Calculated properties

Q: What does r2SCAN give for Nb<sub>3</sub>Zr<sub>3</sub>Hf<sub>2</sub>N<sub>8</sub> (Im-3m)?
A: The G is 146 GPa and the elastic modulus is 376 GPa.

Q: What does r2SCAN give for ordered Zr<sub>0.25</sub>Ti<sub>0.75</sub>O<sub>2</sub> (C222)?
A: The G is 50 GPa and the elastic modulus is 138 GPa.

Task: estimate the r2SCAN+rVV10 result for GaTlTe<sub>2</sub> (C2/c).
Answer: G 11 GPa and elastic modulus 28 GPa

Q: What does r2SCAN give for ordered Fe<sub>2</sub>Ga<sub>0.5</sub>Al<sub>2.5</sub> (Pmmm)?
A: The G is 75 GPa and the elastic modulus is 184 GPa.

Q: What does r2SCAN+rVV10 give for SnRaAs<sub>2</sub> (I4/mcm)?
A: The G is 27 GPa and the elastic modulus is 67 GPa.

Q: What does r2SCAN give for ZrCo2Si2 (P4/nmm)?
A: The G is 92 GPa and the elastic modulus is 240 GPa.

Task: estimate the r2SCAN result for Fe<sub>7</sub>Mn<sub>2</sub>Si<sub>3</sub> (P-1).
Answer: G 85 GPa and elastic modulus 207 GPa

Task: estimate the r2SCAN result for Zr3Ta6C8 (P-31m).
Answer: G 185 GPa and elastic modulus 448 GPa

Task: estimate the r2SCAN result for WNa<sub>5</sub>SbSe<sub>8</sub> (C2).
Answer: G 7 GPa and elastic modulus 17 GPa

Task: estimate the r2SCAN+rVV10 result for Be<sub>2</sub>HgTe<sub>3</sub> (Pmn2<sub>1</sub>).
Answer: G 28 GPa and elastic modulus 71 GPa

Task: estimate the r2SCAN result for VNF (P4/mmm).
Answer: G 144 GPa and elastic modulus 357 GPa

Task: estimate the r2SCAN result for Cr<sub>3</sub>MgN<sub>4</sub> (P2<sub>1</sub>/m).
Answer: G 182 GPa and elastic modulus 438 GPa

Q: What does r2SCAN give for Mg<sub>2</sub>ThP<sub>2</sub> (P-3m1)?
A: The G is 47 GPa and the elastic modulus is 119 GPa.

Q: What does r2SCAN+rVV10 give for SnRaO<sub>3</sub> (Pm-3m)?
A: The G is 103 GPa and the elastic modulus is 253 GPa.

Task: estimate the r2SCAN+rVV10 result for ZnIr<sub>2</sub> (P-3m1).
Answer: G 117 GPa and elastic modulus 307 GPa

Task: estimate the r2SCAN result for Nb<sub>2</sub>TiSi<sub>6</sub> (C222).
Answer: G 145 GPa and elastic modulus 340 GPa

Task: estimate the PBEsol result for Mg3V4Ru8Ge (Pm-3m).
Answer: G 97 GPa and elastic modulus 255 GPa

Q: What does r2SCAN+rVV10 give for TlMoSe2 (P63/mmc)?
A: The G is 19 GPa and the elastic modulus is 51 GPa.

Task: estimate the r2SCAN result for ordered CaGa<sub>1.75</sub>Al<sub>0.25</sub>O<sub>4</sub> (Pmn2<sub>1</sub>).
Answer: G 106 GPa and elastic modulus 269 GPa

Q: What does r2SCAN give for ScZrCu2As3 (P63mc)?
A: The G is 46 GPa and the elastic modulus is 121 GPa.

Q: What does r2SCAN+rVV10 give for AgLaTe<sub>2</sub> (P2<sub>1</sub>/c)?
A: The G is 22 GPa and the elastic modulus is 57 GPa.

Q: What does r2SCAN+rVV10 give for CdOHF (P6<sub>3</sub>mc)?
A: The G is 14 GPa and the elastic modulus is 40 GPa.

Task: estimate the r2SCAN+U+rVV10 result for CuReO4 (I-4).
Answer: G 6 GPa and elastic modulus 16 GPa

Q: What does r2SCAN give for AlGaHgLi<sub>2</sub>S<sub>5</sub> (C2)?
A: The G is 22 GPa and the elastic modulus is 57 GPa.

Task: estimate the r2SCAN result for AlLaSi<sub>2</sub>S<sub>6</sub> (R3).
Answer: G 12 GPa and elastic modulus 32 GPa

Q: What does r2SCAN give for LiGe<sub>2</sub>N<sub>3</sub> (Cmc2<sub>1</sub>)?
A: The G is 95 GPa and the elastic modulus is 230 GPa.

Q: What does r2SCAN+rVV10 give for InSb<sub>3</sub>O<sub>14</sub>P<sub>2</sub> (R-3m)?
A: The G is 62 GPa and the elastic modulus is 161 GPa.

Q: What does r2SCAN give for ReW<sub>2</sub>VO<sub>12</sub> (P-1)?
A: The G is 46 GPa and the elastic modulus is 100 GPa.

Q: What does r2SCAN give for BeCs<sub>2</sub>O<sub>2</sub> (I4/mmm)?
A: The G is 8 GPa and the elastic modulus is 21 GPa.

Q: What does r2SCAN+rVV10 give for Sr<sub>14</sub>K<sub>2</sub>Ge<sub>3</sub>Te<sub>9</sub> (P1)?
A: The G is 20 GPa and the elastic modulus is 50 GPa.

Q: What does r2SCAN give for spinel CdAl2O4 (Fd-3m)?
A: The G is 72 GPa and the elastic modulus is 192 GPa.

Q: What does r2SCAN give for Bi<sub>3</sub>Ba<sub>8</sub>AsSe<sub>2</sub> (P2<sub>1</sub>/m)?
A: The G is 15 GPa and the elastic modulus is 37 GPa.